Formula; Symmetry; Theory; Result
F7Tl3Zr; No. 160; DFT-r2SCAN; "electron mass (in the ab plane) 0.67 m_e; electron mass (along c) 1.1 m_e"
As2F12Pd; No. 2; r2SCAN+rVV10; "elastic constant (C45) -3.1 GPa; elastic constant (C46) 0.4 GPa; elastic constant (C56) -3.1 GPa"
CuPdS2; No. 53; DFT-r2SCAN; "permittivity at 633 nm (ε1) 7.5; permittivity at 633 nm (ε2) 11"
La8P3STe3; No. 166; r2SCAN+rVV10; "band centre from the Fermi level (filled shells, Te 5s) -11.82 eV; electrons per atom (filled shells, Te 5p) 4.4; band centre from the Fermi level (filled shells, Te 5p) -3.53 eV; electrons per atom (filled shells, S 3p) 4.5; band centre from the Fermi level (filled shells, S 3p) -4.47 eV"